{"compound": "Ba2TbNbO6", "space_group": "I4/m", "system": "holes", "method": "r2SCAN + spin-orbit coupling", "thermopower at 900 K for a doping level of 1e+18 cm⁻³ [μV/K]": 880, "thermopower at 900 K for a doping level of 1e+19 cm⁻³ [μV/K]": 682, "thermopower at 900 K for a doping level of 1e+20 cm⁻³ [μV/K]": 484, "thermopower at 900 K for a doping level of 1e+21 cm⁻³ [μV/K]": 286}
{"compound": "Mg2C3", "space_group": "C2/m", "method": "r2SCAN meta-GGA", "mean on-site interatomic force constant (IFC) for Mg [N/m]": 111, "mean on-site interatomic force constant (IFC) for C [N/m]": 468}
{"compound": "cubic YGaF6", "space_group": "Fm-3m, cubic", "method": "r2SCAN meta-GGA", "remark": "has imaginary modes; without LO-TO splitting", "ω_max(Γ) [1/cm]": 653}
{"compound": "cubic YMgCu4", "space_group": "F-43m, cubic", "method": "r2SCAN meta-GGA", "Eliashberg coupling constant λ": 0.25, "relative contribution of the three lowest phonon branches to λ [%]": 29, "superconducting Tc [K]": 0.00, "superconducting Tc from anisotropic theory [K]": 0.00, "electronic specific heat coefficient γ including electron-phonon enhancement [mJ/(K² mol of formula units)]": 6.9, "N_↑(EF) + N_↓(EF) [per eV per atom]": 0.39}
{"compound": "CaHf(BO3)2", "space_group": "R-3", "system": "electrons", "method": "HSE06 + spin-orbit coupling", "maximum S²σ/τ at room temperature [×10¹⁰ W/(m K² s)]": 15, "maximum S²σ/τ at 600 K [×10¹⁰ W/(m K² s)]": 30, "maximum S²σ/τ at 900 K [×10¹⁰ W/(m K² s)]": 34}
{"compound": "rhombohedral Ba2TeSe", "space_group": "R-3m, rhombohedral", "method": "r2SCAN+rVV10 and r2SCAN", "centre of the most intense infrared absorption band [1/cm]": 106, "integrated IR intensity (strongest peak) [km/mol]": 398, "infrared intensity sum [km/mol]": 668, "maximum polar-mode LO frequency ωLO [1/cm]": 159}
{"compound": "orthorhombic Rh8Zn5B4", "space_group": "Cmmm, orthorhombic", "system": "hole-type charge carriers", "method": "r2SCAN + spin-orbit coupling", "remark": "The undoped crystal's own electrons and holes change the coefficient by 10 μV/K or more up to 10²¹ per cm³ at 300 K, up to 10²¹ at 600 K and up to 10²¹ at 900 K, and the second set's often at heavier doping and lower temperature too. Those values hang on the overlap, and on giving electrons and holes the same relaxation time. r2SCAN can close a real gap", "thermopower at 900 K for a doping level of 1e+18 cm⁻³ [μV/K]": 9, "thermopower at 900 K for a doping level of 1e+19 cm⁻³ [μV/K]": 9, "thermopower at 900 K for a doping level of 1e+20 cm⁻³ [μV/K]": 9, "thermopower at 900 K for a doping level of 1e+21 cm⁻³ [μV/K]": 7}
{"compound": "tetragonal Ba3Ti2S7", "space_group": "I4/mmm, tetragonal", "method": "r2SCAN meta-GGA", "remark": "has imaginary modes; without LO-TO splitting", "ω_max(Γ) [1/cm]": 334}